DFT results

- monoclinic FeNi (C2/m, monoclinic): GGA-PBE lattice constant a 8.332 Å, lattice constant b 2.518 Å, lattice constant c 4.393 Å, density 8.383 g/cm³, mean distance to the nearest neighbour 2.460 Å, β of the conventional cell 100.1 ° [observed: FeNi (tetrataenite, P4/mmm): density = 8.28 g/cm³]
- trigonal O<sub>6</sub>ScY<sub>3</sub> (P-3m1, trigonal): GGA-PBE mean electron mass 0.50 electron masses
- orthorhombic PdSSe (Pca2<sub>1</sub>, orthorhombic), under uniaxial strain of +3% in the [010] direction, other dimensions fixed: rev-vdW-DF2 mean distance to the nearest neighbour 2.304 Å, shortest distance from Pd to its first shell of neighbours 2.355 Å, longest distance from Pd to its first shell of neighbours 2.477 Å
- tetragonal Cu<sub>3</sub>Ni<sub>5</sub> (I4/mmm, tetragonal): GGA-PBE density of states within about 0.2 eV of the Fermi level 1.229 states/eV per atom, spin polarisation near the Fermi level -53.97 %, largest spin moment on one atom 0.430 μB
- AlNbSb2Cl2 (P2/m), on the lattice of AlNbAs2Cl2: PBE+D3(BJ) mean distance to the nearest neighbour 2.550 Å, mean distance from the Sb site to its 3 nearest neighbours 2.749 Å
- ilmenite-type MnO<sub>3</sub>Sn, -1.5% biaxial strain parallel to (0001): HSE computed smallest direct gap 2.263 eV, largest spin moment on one atom 4.570 μB
- monoclinic Ga<sub>2</sub>NP (Pm, monoclinic), -1% biaxial strain parallel to (100): GGA-PBEsol energy relative to the unstrained cell 2.238 meV/atom, mean in-plane stress, positive in tension -2.234 GPa
- monoclinic O<sub>6</sub>Se<sub>2</sub>Ti (P2<sub>1</sub>/c, monoclinic), +3% biaxial strain parallel to (100): HSE03 computed band gap 3.75 eV
- tetragonal AgGaY<sub>2</sub> (P4/mmm, tetragonal): GGA-PBEsol (remark: without LO-TO splitting) top optical phonon 157 cm⁻¹
- monoclinic HfN<sub>3</sub>TiZr (C2/m, monoclinic), -0.5% biaxial strain parallel to (001): TPSS density of states within about 0.4 eV of the Fermi level 0.314 states/eV per atom
- GeSe, two-dimensional crystal: GGA-PBEsol ionization potential 4.31 eV
- hcp Al (P6<sub>3</sub>/mmc, hexagonal): GGA-PBE elastic constant C13 54.35 GPa, elastic constant C33 115.2 GPa, elastic constant C44 13.10 GPa, Poisson's ratio (Hill average) 0.368, longitudinal speed of sound in a polycrystal 6.277 km/s, transverse speed of sound in a polycrystal 2.866 km/s [observed: Al (Fm-3m): longitudinal speed of sound = 6.42 km/s (approximate), transverse speed of sound = 3.1 km/s (torsion wave in bar); Al (fcc, Fm-3m): Poisson's ratio = 0.33]